Calculated properties

low-density amorphous InGaZnO$_{4}$ (5.24 g/cm³), O atom (bonded to 2 Ga and 1 Zn; 3.53 Å from the defect) at interstitial H (charge +1; as a hydroxyl; nearest metals Zn at 2.7 Å, Zn at 2.7 Å, Zn at 2.7 Å, Zn at 3.5 Å and In at 3.8 Å) / HSE06 on r2SCAN geometries (remark: such values missed their lab check; a learned potential made the glass) / ¹⁷O quadrupole coupling C_Q (eQV_zz/h) 6.14 MHz